bare Mo(110), gain peak (mostly the bend of CH bonded to two C, Mo and Pt) in the infrared difference spectrum (after less before, reacting groups only, field normal to the surface, 20 cm-1 line width) of the step Pt(MeCp)Me3 → Pt(MeCp)Me2* + Me*, 1.1 nm² cell by r2SCAN+rVV10 (remark: such values missed their lab check in r2SCAN+rVV10; other bonds also changed, which the equation doesn't show; the product may have lower forms) => harmonic wavenumber 1036 1/cm
otherwise H-terminated Si(110), band of the wag of H bonded to B and Ge (mixed with the rock of BH2 bonded to two Ge; twist of BH2 bonded to two Ge; one mode per cell) at the reacting site after the step B2H6(g) → BH3* + BH3(g) (at two bonded surface atoms (bare Ge and bare Ge)), A_cell = 1.3 nm² by r2SCAN+rVV10 (remark: the product may have lower forms) => harmonic wavenumber 466 1/cm, ν̃_harm with H replaced by ²H 340 1/cm
hydroxylated α-Al2O3(0001), with 15.3 bridging OH per nm², band of the O-H stretch of hydrogen-bonded OH bonded to two Al (the higher in wavenumber of 2 such; one mode per cell) at the reacting site before the step O-SiMe3* + ZnEt2 → O-ZnEt* + SiMe3Et (earlier: SiMe3(NMe2) binds at O-H and loses NMe2 as HNMe2), 1.4 nm² cell by GGA-PBEsol (remark: such values missed their lab check in r2SCAN+rVV10) => harmonic wavenumber 3674 1/cm
low-cristobalite SiO2(101) (single-silanol coverage: 4.9 nm⁻²), band of the bend of OH bonded to Si (the highest in wavenumber of 3 such; one mode per cell) at the reacting site after the step O-H* + Si(nPr)(OMe)3 → O-Si(OMe)3* + C3H8, A_cell = 1.6 nm² by GGA-PBEsol (remark: such values missed their lab check in r2SCAN+rVV10; the product may have lower forms) => harmonic wavenumber 1052 1/cm
GaN, Be–Be defect pair (Be_i–Be_Ga), charge +1, Cs symmetry, local vibrational mode: the 2nd highest of 10 by PBEsol at r2SCAN's lattice => harmonic wavenumber 795 1/cm
HfO2(-111) (monoclinic, hydroxylated, terminal OH 2.3/nm², bridging OH 2.3/nm²), band of the bend of OH bonded to Al and Hf (the higher in wavenumber of 2 such; one mode per cell) at the reacting site after the step O-H* + AlEt3 → O-AlEt2* + C2H6, A_cell = 1.3 nm² by r2SCAN+rVV10 (remark: such values missed their lab check in r2SCAN+rVV10; the product may have lower forms) => harmonic wavenumber 967 1/cm
clean Ir(111) surface, band of the Ir-H stretch of IrH bonded to 9 Ir (one mode per cell) at the reacting site after the step OH* → O* + H* (earlier: OH is adsorbed alone), A_cell = 1.0 nm² by r2SCAN+rVV10 (remark: such values missed their lab check in r2SCAN+rVV10; the product may have lower forms) => harmonic wavenumber 2199 1/cm, anharmonic wavenumber estimated from a Morse potential 2116 1/cm, ν̃_harm with H replaced by ²H 1559 1/cm
β-Si3N4(0001) with 6.0 NH2 and 6.0 NH per nm², band of the Si-N stretch of NH2 bonded to Hf and Si (the higher in wavenumber of 2 such; one mode per cell) at the reacting site before the step N-HfCl2(NH2)* + NH3 → N-HfCl(NH2)2* + HCl (earlier: HfCl4 binds at N-H and loses Cl as HCl, then NH3 replaces the grafted group's Cl with NH2, releasing HCl), 1.5 nm² cell by r2SCAN+rVV10 (remark: such values missed their lab check in r2SCAN+rVV10) => harmonic wavenumber 843 1/cm